Calculated properties

At the vdW-DF2 level, ZrCl4 adsorbed on bare TiN(100) (coverage 0.86 per nm², intact) shows a shortest bond length between an Zr atom of the adsorbate and an N atom of the surface of 2.08 Å. At the r²SCAN+rVV10 level, ZrCp(NMe2)3 adsorbed on bare AlN(10-10) (adsorbed without dissociation, 0.59/nm²) (remark: partly dissociated, with a bond stretched by over 18%; at best metastable, as a reacted form is lower in r2SCAN+rVV10) shows a shortest bond length between an Zr atom of the adsorbate and an N atom of the surface of 2.24 Å, a shortest bond length between an N atom of the adsorbate and an Al atom of the surface of 1.90 Å, a largest Zr-N bond length change upon adsorption of 0.474 Å, a largest Zr-C bond length change upon adsorption of 0.139 Å and a largest C-N bond length change upon adsorption of 0.040 Å.